Simulation summary

According to PBEsol, the (0001) surface of Mn3Ir (P63/mmc) (8.0 Å film) (remark: doubtful) has a surface energy of 3.08 J/m². At the PET-MAD-S 1.6 (machine-learned potential) level, the (001) surface of η-AuSn4 (Ccce) (13.1 Å film) shows a surface energy of 0.44 J/m². According to MACE-MPA-0 (machine-learned potential), the (001) surface of fcc Ir (Fm-3m) (11.5 Å film) has a surface energy of 2.85 J/m². At the PET-OMat-S (machine-learned potential) level, the (11-20) facet of ordered Ta$_{0.5}$Nb$_{0.5}$N (P-6m2, No. 187) (4.4 Å thin film) shows a surface energy of 2.18 J/m². At the PBEsol level, the (110) facet of tantalum diarsenide (C2/m, No. 12) (9.3 Å thin film) shows a surface energy of 1.58 J/m². According to r2SCAN, the (110) facet of FeGa (Pm-3m, No. 221) (6.1 Å thin film) has a surface energy of 0.87 J/m². According to PBE, the (001) facet of palladium monosilicide (P2$_1$3, No. 198) (4.9 Å thin film) has a surface energy of 0.60 J/m². At the PET-OMAD-S (machine-learned potential) level, the (311) surface of Nb (Im-3m) (5.5 Å film) shows a surface energy of 2.55 J/m². When Nb (Im-3m) is measured, the mean surface energy is 2.21 J/m² (at melting point, in vacuum, zero creep).